DFT results

Ga6S2OSe6 in Imm2, #44 by SevenNet-0 (machine-learned potential) → G_VRH 15.23 GPa, aggregate Young's modulus Y (VRH) 37.96 GPa, isotropic Poisson ratio (VRH) 0.246, longitudinal wave velocity of the polycrystalline aggregate 3.209 km/s, isotropic aggregate VS 1.862 km/s, Debye characteristic temperature from elastic data 211.8 K
silver aluminum selenide in P42/m, #84 by SevenNet-0 (machine-learned potential) → G_VRH 3.74 GPa, aggregate Young's modulus Y (VRH) 9.26 GPa, elastic stiffness coefficient c11 13.27 GPa, elastic stiffness coefficient c12 -2.56 GPa, elastic stiffness coefficient c13 1.22 GPa, elastic stiffness coefficient c33 35.57 GPa